When beta-cristobalite SiO2 in I-42d (+2.25% biaxial strain in the (001) plane, other dimensions held) is calculated with non-SCC DFTB (tight binding), the strain energy is 2.180 meV per atom and the ⟨σ∥⟩ (tension positive) is 1.085 GPa.
We ran SevenNet-0 (machine-learned potential) on ceria (CeO2) in Fm-3m (+2% uniaxial strain along [111]) and found that its strain energy is 2.000 meV per atom and its σ (uniaxial, tension positive) is 2.358 GPa.
When AuGa2 in Fm-3m (+1.5% biaxial strain in the (001) plane) is calculated with vdW-DF-C09 (remark: doubtful), the strain energy is 1.431 meV per atom.
We ran PBEsol on GaAl2NP2 in P3m1 (-0.75% biaxial strain in the (0001) plane) and found that its strain energy is 1.289 meV per atom and its ⟨σ∥⟩ (tension positive) is -1.587 GPa.
We ran PET-OMat-S (machine-learned potential) on tetragonal TiSi3C4 in P-4m2 (biaxial ε∥ = +2%, (001) plane) and found that its strain energy is 9.248 meV per atom and its ⟨σ∥⟩ (tension positive) is 6.403 GPa.
We ran revTPSS on cooperite (platinum(II) sulfide) (uniaxial strain ε = -1.5% along [001]) and found that its strain energy is 2.292 meV per atom and its σ (uniaxial, tension positive) is -2.633 GPa.
When orthorhombic nickel monoboride in Cmcm (biaxial ε∥ = +3%, (001) plane) is calculated with PET-MAD-S 1.6 (machine-learned potential), the strain energy is 18.78 meV per atom and the ⟨σ∥⟩ (tension positive) is 12.22 GPa.
When tetragonal NaAlSi (sodium aluminum silicide) in P4/nmm (biaxial ε∥ = -1%, (001) plane) is calculated with PBEsol, the strain energy is 1.501 meV per atom and the ⟨σ∥⟩ (tension positive) is -1.155 GPa.
We ran MACE-MPA-0 (machine-learned potential) on trigonal ordered Si0.5Ge0.5 in P-3m1 (uniaxial strain ε = +3.6% along [0001]) and found that its strain energy is 14.72 meV per atom and its σ (uniaxial, tension positive) is 5.804 GPa.
We ran PW91 on trigonal ordered Sc0.5Al0.5N in P3m1 (biaxial ε∥ = +1.6%, (0001) plane) and found that its strain energy is 4.206 meV per atom and its ⟨σ∥⟩ (tension positive) is 3.186 GPa.
When Mg3Sb2 in P-3m1 (+2% uniaxial strain along [11-20]) is calculated with r²SCAN, the strain energy is 1.577 meV per atom and the σ (uniaxial, tension positive) is 0.959 GPa.
When cubic palladium in Fm-3m (biaxial ε∥ = -1%, (001) plane) is calculated with GFN1-xTB (tight binding), the strain energy is -0.146 meV per atom and the ⟨σ∥⟩ (tension positive) is -0.155 GPa.